Within PBEsol, Mg2SiSe4 (P-3m1) is found to have a bulk modulus of 46 GPa.